First-principles data

crystal & space group & method & energy of formation [eV per atom] \\
\hline
Pt₅InSi & P4/mmm & r²SCAN & -0.6 \\
PdAu2Sn4 & R-3m & r²SCAN & -0.2 \\